First-principles data

r2SCAN on r2SCAN+rVV10 geometries predicts that a C atom (in CH3; bonded to 3 H, and to Si of the surface) of reacted AlMe3 (split into C2H6AlF (with F from the slab, on F) and CH3 (on Si)) on F–Si(100)(2×1) with one Si–F bond per dimer atom (adsorbed at an areal density of 0.85/nm²) (remark: other products may be lower) has a C Bader charge (ground state) of -0.77 e, a net Bader charge of the core-ionized carbon atom, core-hole charge included of -1.44 e and a Bader electrons gained by the adsorbate upon core-hole creation (overestimates the charge transfer) of 0.29.
r2SCAN on r2SCAN+rVV10 geometries gives a C atom (bonded to 2 H and 2 C; one of 2 alike) of intact adsorbed BuNH2 on bare Ru(0001) slab (adsorbed at an areal density of 0.99/nm²) a C Bader charge (ground state) of 0.08 e, a net Bader charge of the core-ionized carbon atom, core-hole charge included of -1.08 e, a Bader electrons gained by the adsorbate upon core-hole creation (overestimates the charge transfer) of 0.39 and a range of initial-state C 1s core-level shifts among like atoms (max − min) of 0.20 eV.
r2SCAN on r2SCAN+rVV10 geometries gives a C atom (in CF2; bonded to 2 F, and to O and Si of the surface) of reacted CF2 (inserted into a surface Si-O bond) on a-SiO2 (4.1 OH/nm²) (adsorbed at an areal density of 0.69/nm²) (remark: one small patch, and a learned potential made the glass; the surface is metastable, as it has a lower form; other products may be lower) a C Bader charge (ground state) of 1.19 e, a net Bader charge of the core-ionized carbon atom, core-hole charge included of 0.55 e and a Bader electrons gained by the adsorbate upon core-hole creation (overestimates the charge transfer) of 0.79.
r2SCAN on r2SCAN+rVV10 geometries predicts that a C atom (in C2F3O2; bonded to 3 F and C) of reacted CF3COOH (split into C2F3O2 (on Hf) and H (on O)) on hydroxylated monoclinic HfO2(-111) surface (2.3 terminal OH/nm², 2.3 bridging OH/nm²) (adsorbed at an areal density of 0.76/nm²) (remark: other products may be lower) has a C Bader charge (ground state) of 1.88 e, a net Bader charge of the core-ionized carbon atom, core-hole charge included of 0.94 e and a Bader electrons gained by the adsorbate upon core-hole creation (overestimates the charge transfer) of 0.14.
r2SCAN on r2SCAN+rVV10 geometries predicts that a C atom (bonded to H, C and S, and to Si of the surface; one of 2 alike) of intact adsorbed thiophene on CoSi2(111) (bare, Si-Co-Si termination) (adsorbed at an areal density of 0.91/nm²) has a C Bader charge (ground state) of -0.58 e, a net Bader charge of the core-ionized carbon atom, core-hole charge included of -1.28 e and a Bader electrons gained by the adsorbate upon core-hole creation (overestimates the charge transfer) of 0.65.
r2SCAN on r2SCAN+rVV10 geometries predicts that a C atom (bonded to 3 H and O) of intact adsorbed MeOH on bare Al(111) slab (adsorbed at an areal density of 0.91/nm²) has a C Bader charge (ground state) of 0.42 e, a net Bader charge of the core-ionized carbon atom, core-hole charge included of -0.71 e and a Bader electrons gained by the adsorbate upon core-hole creation (overestimates the charge transfer) of 0.55.
r²SCAN predicts that Ta_{Si} in 4H-carborundum (4H host, defect of charge +1 at the Si site having 4 C atoms between 1.88 and 1.89 Å away) has a mean Bader charge per atom for 4 C atoms lying 2.0 Å from the defect center of -2.44 e, a net Bader charge of one carbon atom located 3.1 Å from the centre of the defect of -2.72 e, a mean Bader charge per atom for 9 Si atoms lying 3.1 Å from the defect center of 2.74 e and a mean Bader charge per atom for 3 Si atoms lying 3.2 Å from the defect center of 2.73 e.
r2SCAN on r2SCAN+rVV10 geometries gives a C atom (bonded to 2 H and 2 C) of intact adsorbed Si(nPr)Cl3 on bare Mo(110) (coverage 0.89 per nm²) (remark: at best metastable, as a reacted form is lower) a C Bader charge (ground state) of 0.09 e, a net Bader charge of the core-ionized carbon atom, core-hole charge included of -1.07 e and a Bader electrons gained by the adsorbate upon core-hole creation (overestimates the charge transfer) of 0.39.
r2SCAN on r2SCAN+rVV10 geometries predicts that a C atom (in C10H9ClHf; bonded to H, 2 C and Hf, and to W of the surface; one of 2 alike) of reacted HfCp2Cl2 (split into C10H9ClHf (on W), H (on W) and Cl (on W)) on bare W(110) (coverage 0.88 per nm²) (remark: other products may be lower) has a C Bader charge (ground state) of -0.32 e, a net Bader charge of the core-ionized carbon atom, core-hole charge included of -1.30 e, a Bader electrons gained by the adsorbate upon core-hole creation (overestimates the charge transfer) of 0.76 and a range of initial-state C 1s core-level shifts among like atoms (max − min) of 0.15 eV.
r²SCAN gives a nearest-neighbor H_{i}–C_{O} pair in m-zirconium oxide (charge -1, on the O site with 4 Zr at 2.15 to 2.27 Å, atom: C with 1 H at 1.10 Å, 4 Zr at 2.19 to 2.26 Å and 5 O at 2.67 to 2.80 Å, part of the defect) a net Bader charge on C in the ground state of -1.49 e.
r2SCAN on r2SCAN+rVV10 geometries predicts that a C atom (bonded to H and 2 O) of intact adsorbed HCOOH on clean anatase TiO2(101) (adsorbed at an areal density of 0.86/nm²) has a C Bader charge (ground state) of 1.69 e.
r2SCAN on r2SCAN+rVV10 geometries gives a C atom (bonded to 2 H and 2 C; one of 2 alike) of intact adsorbed BuSH on clean (001)-oriented C54 TiSi2 surface (adsorbed at an areal density of 0.64/nm²) (remark: the thin slab distorts; the surface is metastable, as it has a lower form) a C Bader charge (ground state) of 0.05 e.